{"compound": "LaPtInSi₂", "space_group": "#25", "system": "+1% uniaxial strain along [100]", "method": "PBE", "lattice parameter a [angstrom]": 4.418, "unit cell dimension b [angstrom]": 4.515, "c [angstrom]": 10.36, "crystal density [g/cm3]": 8.118, "mean nearest-neighbor separation [angstrom]": 2.667, "shortest bond length from Si to its first coordination sphere [angstrom]": 2.430}
{"compound": "PbTaTe₃", "space_group": "#194", "system": "at 2 GPa", "method": "PBEsol", "lattice parameter a [angstrom]": 7.530, "c [angstrom]": 5.680, "crystal density [g/cm3]": 9.180, "mean nearest-neighbor separation [angstrom]": 2.910, "shortest bond length from Te to its first coordination sphere [angstrom]": 2.774, "longest center-to-vertex distance in the Te coordination polyhedron [angstrom]": 2.774}
{"compound": "Ba₄AuCrO₆", "space_group": "#63", "method": "PBE+U", "lattice parameter a [angstrom]": 12.99, "unit cell dimension b [angstrom]": 5.906, "c [angstrom]": 12.09}
{"compound": "ordered Mg₀.₂₅Zn₀.₇₅O", "space_group": "#121", "system": "+1.2% biaxial strain in the (001) plane", "method": "PBEsol", "lattice parameter a [angstrom]": 4.608, "c [angstrom]": 8.929, "crystal density [g/cm3]": 4.981, "mean nearest-neighbor separation [angstrom]": 1.972, "shortest bond length from Mg to its first coordination sphere [angstrom]": 1.969, "longest center-to-vertex distance in the Mg coordination polyhedron [angstrom]": 1.969}